Computed values

bilayer of α-In2Se3 (fourfold side down) on α-In2Se3 (fourfold side up) midway between AcBbA BcCaB and AcBbA CaAbC stacking, 0.5 GPa pressure applied perpendicular to the layers, first letter is the lowest site, anion sites in capitals by optB86b-vdW (remark: not checked against measurements; a layer's own planes slip at some shifts, so it may keep its form only by symmetry; sensitive to the choice of valence shells) => energy (enthalpy) relative to AcBbA BcCaB stacking 27.01 meV per unit cell, spacing of the atomic planes bounding the van der Waals gap 3.071 angstrom
amorphous SiO₂ with a methylated surface, used as a model of SiOCH, having 2.8 Si-CH₃ and 1.4 OH per square nanometer, reaction O-H* + Ir(acac)3 → O-Ir(acac)2* + Hacac (Ir(acac)3 = tris(acetylacetonato)iridium) at a full inhibitor layer of (dimethylamino)trimethylsilane (bound by SiMe3(NMe2) + H* → SiC3H9* + C2H7N; 0.7 per nm²), supercell area of 1.45 nm² by r2SCAN+rVV10 (remark: one patch of a glass that a learned potential made; the slab may have a lower form) => transition-state Bader charge of the reacting H atom 0.67 e, transition-state Bader charge of the reacting Ir atom 1.63 e
PH₃ adsorbate on Mo₃Si(110), Si-terminated by detailed balance with unit sticking on optB88-vdW//rev-vdW-DF2 (remark: the same calculation in rev-vdW-DF2 missed its lab check on binding energies) => lg(k_des/s⁻¹) at T = 200 °C 3.3, lg(k_des/s⁻¹) at T = 300 °C 5.4, lg(k_des/s⁻¹) at T = 400 °C 7.0
beta-silicon nitride (P6₃/m), titanium-on-silicon substitution, charge -2, spin 1, about Cs symmetry, nucleus: Si with 4 N at 1.72 to 1.74 Å, 4.66 Å from the atom with the most spin by DD-PBE0 on HSE06 geometries (remark: the isotropic part lacks core polarization) => isotropic HFCC of ²⁹Si -12.1 MHz, A_dip(²⁹Si) (A∥ = A_iso + 2A_dip) -0.67 MHz
CH₃F* -> CH₃* + F* on RhSi(011) with the MnP structure, Si-terminated, in the b < a < c setting by harmonic transition-state theory on rev-vdW-DF2 (remark: this method missed its lab check on barriers; a structure isn't fully relaxed) => decadic logarithm of the forward rate coefficient in s⁻¹ at 200 °C 8.0, decadic logarithm of the forward rate coefficient in s⁻¹ at 300 °C 8.8, decadic logarithm of the forward rate coefficient in s⁻¹ at 400 °C 9.4, log10 of the site-normalized backward rate constant in s⁻¹ at unit coverages, 300 °C -13.2, reactive sticking coefficient at 300 °C (log10) -3.3
gas-phase reaction Al(N(CH3)2)2(iPr-amd) → Al(CH3CH(CH3)NC(CH2)NCH(CH3)CH3)(N(CH3)2) + HN(CH3)2, iPr-amd: N,N'-diisopropylacetamidinate by optB88-vdW//PBE0-D3(BJ) (remark: the same calculation in ωB97M-V missed its lab check on main-group barriers; the saddle lies below the separated products) => activation enthalpy at 298 K (one step) 158.3 kJ mol⁻¹
cobalt (Co) (P6₃/mmc), free-standing [21̄1̄0] NW (diameter 0.98 nm), 18 atoms per unit cell, T = 300 K, transport along the wire axis by RPBE on rescaled PBEsol geometries (remark: not checked against measurements; a lower magnetic state may have been missed) => ballistic conductance at -0.2 eV relative to the Fermi level 12.1 G₀, ballistic conductance at -0.1 eV relative to the Fermi level 13.4 G₀, ballistic conductance at +0.1 eV relative to the Fermi level 14.1 G₀, ballistic conductance at +0.2 eV relative to the Fermi level 14.1 G₀
amorphous In-Ga-Zn-O (In:Ga:Zn = 3:2:1), O atom (bonded to 1 In, 2 Ga and 1 Zn; 3.57 Å from the defect) at an O vacancy holding one H (charge -1; as H on metal; the missing O was bonded to 2 In and 2 Ga; nearest metals Ga at 2.0 Å, In at 2.1 Å, In at 2.2 Å, Ga at 2.2 Å and In at 3.5 Å) by r²SCAN (remark: not checked against measurements; a learned potential made the glass; metals trap two of the electrons, and in HSE06 such forms are almost never as stable as charge +1; without the cell's charged background, about 0.2 eV higher per unit of positive charge; with the core hole its sign may differ) => ΔE_B(O 1s, initial state) with respect to the pristine-film O average 0.45 eV, initial-state contribution to the O 1s binding energy shift, referenced to the same atom with no defect present -0.07 eV
Si(110) covered with adsorbed H, band of the Ge-H stretch of GeH bonded to Ge and two Si (2 modes per cell) at the reacting site before the step H* + H* → H2(g) (at two bonded surface atoms (Ge-H and Ge-H)), simulation cell of 1.3 nm² by rev-vdW-DF2 => mean bond length ⟨r⟩ of the stretching bonds 1.555 angstrom
SiH₂OH on Ru(0001) by rev-vdW-DF2 (remark: this method missed its lab check; a bond is so stretched that an adsorbate may be little more than its pieces; some starts fell apart, so it may be short-lived) => energy of formation from H₂O(g), SiH₄(g) and H₂(g) -3.28 eV
elementary step MoO₂F* + * → MoO₂* + F* on Mo(111) by r2SCAN+rVV10//rev-vdW-DF2 (remark: the same calculation in rev-vdW-DF2 missed its lab check; the saddle has no imaginary mode on a rigid slab) => intrinsic activation energy of the surface step, from the adsorbed reactant 0.40 eV
Al2O3 (R-3c), (01-12) surface, corundum-type structure, 17.4 Å slab, relaxed in the 1×1 cell, cut between atomic planes 1.35 Å apart, with O outermost on both sides by r²SCAN (remark: may be a surface state) => ionization potential (IP) of the highest occupied state 6.56 eV
180° domain wall on the (101̄0) plane in wurtzite Ga₀.₉₃₅Sc₀.₀₆₅N, zigzag inversion domain boundary (IDB*), single random configuration of 216 sites by r2SCAN+rVV10 => single-domain lattice parameter a 3.198 angstrom, single-domain lattice parameter c 5.188 angstrom
reaction CoH(PF3)4(g) + AlH3(N(CH3)3)(g) → CoAl(s) + N(CH3)3(g) + 4 PF3(g) + 2 H2(g) by optB88-vdW//rev-vdW-DF2 (remark: this method missed its lab check, putting depositions too far uphill) => ΔE_rxn (electronic) 1.04 eV, Gibbs free energy of reaction at 200 °C and 1 bar partial pressure of each gas -2.73 eV, Gibbs free energy of reaction at 300 °C and 1 bar partial pressure of each gas -3.44 eV, Gibbs free energy of reaction at 400 °C and 1 bar partial pressure of each gas -4.14 eV
dissociative electron ionisation of isolated BF₂(OH₂) (products: BF₂, H₂O⁺, 2 e⁻) by PBE0-D3(BJ)//ωB97X-D3(BJ) (remark: not checked against measurements) => thermodynamic energy threshold E_thr at 0 K 12.67 eV
neutral Br atom interacting with a neutral Mo atom in vacuum, collision: head-on, energy: CM frame, electronic state: lowest found by scalar-relativistic ωB97M-V (remark: not checked against measurements) => minimum interatomic separation R_min in a collision at 1000 eV 0.633 angstrom, minimum interatomic separation R_min in a collision at 3000 eV 0.4562 angstrom